Within r2SCAN+rVV10, the TeSe$_4$(11$\bar{2}$) surface (Cc, monoclinic) (remark: perhaps lowered by a distortion) is found to have a specific surface energy of 0.20 J/m^2.
The (210) surface of Ba3Sn2 (P4/mbm) was studied in r2SCAN+rVV10, where its specific surface energy equals 0.59 J/m^2.
Within PBEsol, the Ba$_3$Al$_2$Ge$_3$(010) surface (Cmcm, orthorhombic) is found to have a specific surface energy of 0.28 J/m^2.
Within r2SCAN, the BaGe$_2$P$_2$(101) surface (P4$_2$mc, tetragonal) (remark: may be polar) is found to have a specific surface energy of 0.72 J/m^2.
Within r2SCAN, the (011) surface of Sc12MgCo5 (Immm) is found to have a specific surface energy of 1.26 J/m^2.
Within r2SCAN+rVV10, the AgZn$_2$AlTe$_4$(110) surface (I$\bar{4}$2m, tetragonal) is found to have a specific surface energy of 0.44 J/m^2.
the Hf$_3$Cu$_4$Ga$_4$(015) surface (Immm, orthorhombic) was studied in r2SCAN, where its specific surface energy equals 1.82 J/m^2.
The (111) surface of Co2NbGa (P4/mmm) was studied in r2SCAN+rVV10, where its specific surface energy equals 2.32 J/m^2.
Within r2SCAN, the Ca$_3$In$_2$Ge$_3$O$_{12}$ garnet(100) surface is found to have a specific surface energy of 1.57 J/m^2.
Within r2SCAN, the (210) surface of WCr2 (Fd-3m) (no spin) is found to have a specific surface energy of 3.54 J/m^2.
Within r2SCAN, the Y$_{16}$PdAl$_{15}$O$_{48}$(102) surface (P$\bar{1}$, triclinic) is found to have a specific surface energy of 1.63 J/m^2.
Within PBEsol, the (31-1) surface of Sc3Se2S2 (C2/m) is found to have a specific surface energy of 0.52 J/m^2.
Within r2SCAN, the Pd$_4$S(110) surface (P$\bar{4}$2$_1$c, tetragonal) is found to have a specific surface energy of 1.24 J/m^2.
The (013) surface of ZrVFe (Amm2) was studied in r2SCAN, where its specific surface energy equals 2.33 J/m^2.
Within r2SCAN, the (210) surface of Pd6Se (Pnma) is found to have a specific surface energy of 0.95 J/m^2.
Within r2SCAN, the Ti$_{11}$O$_{18}$(10$\bar{2}$) surface (P1, triclinic) is found to have a specific surface energy of 1.21 J/m^2.
Within r2SCAN, the (101) surface of Tl3ErSe3 (P21/m) is found to have a specific surface energy of 0.13 J/m^2.
Within r2SCAN, the Lu$_{11}$Y$_{12}$PdO$_{24}$(O$_2$)$_{12}$(010) surface (Cm, monoclinic) (remark: perhaps lowered by a distortion) is found to have a specific surface energy of 1.46 J/m^2.
the Y$_2$Cu$_2$Zn(001) surface (Immm, orthorhombic) was studied in r2SCAN+rVV10, where its specific surface energy equals 1.41 J/m^2.
Within r2SCAN, the Ba$_3$Cr$_2$S$_6$(12$\bar{3}$2) surface (R$\bar{3}$c, rhombohedral) is found to have a specific surface energy of 0.61 J/m^2.
Within r2SCAN, the (210) surface of rock-salt PbTe (Fm-3m) is found to have a specific surface energy of 0.29 J/m^2.
Within r2SCAN, the Tb$_2$Au$_2$Zn$_{15}$(11$\bar{2}$0) surface (R$\bar{3}$m, rhombohedral) is found to have a specific surface energy of 1.24 J/m^2.
the TlAgHgSe$_3$(20$\bar{1}$) surface (Cm, monoclinic) was studied in r2SCAN, where its specific surface energy equals 0.25 J/m^2.
Within r2SCAN, the Ti$_5$GeSi$_2$(001) surface (I4/mcm, tetragonal) is found to have a specific surface energy of 2.01 J/m^2.